Crystal  System  Functional  Remark  Result
wurtzite Al0.67Sc0.33N with Y on 16.7% of the cation sites  (0001) film at +2% biaxial strain, one quasi-random Al24Sc16Y8N48 cell, single domain  LDA  not checked against measurements  C11 250 GPa; C12 155 GPa; C13 132 GPa; C33 132 GPa; C44 115 GPa
polar orthorhombic (Pca21) Hf0.5Zr0.5O2 with Ti on 12.5% of the cation sites  (001) film at +2% biaxial strain, one quasi-random Hf14Zr14Ti4O64 cell, single domain, axis 1 the long one and 3 along the polarization as counted from fluorite  PBEsol  not checked against measurements  C11 129 GPa; C22 324 GPa; C33 327 GPa; C23 92 GPa; C13 28 GPa; C12 21 GPa
wurtzite GaN with Y on 8.33% of the cation sites  (0001) film at -1% biaxial strain, one quasi-random Ga44Y4N48 cell, single domain  r2SCAN  not checked against measurements  C11 332 GPa; C12 144 GPa; C13 111 GPa; C33 347 GPa; C44 84 GPa
Be-substituted polar orthorhombic ZrO₂ with Be on 9.38% of cation sites and 4.69% of the O sites vacant to compensate it  zero external stress, one Zr₂₉Be₃O₆₁ SQS supercell, one domain, index 1 for the long axis and 3 for the polar axis, pointing along P relative to fluorite  r2SCAN+rVV10  not checked against measurements; a more distorted form of the stress-free polar phase is lower  C11 330 GPa; C22 345 GPa; C33 344 GPa; C23 116 GPa; C13 116 GPa; C12 134 GPa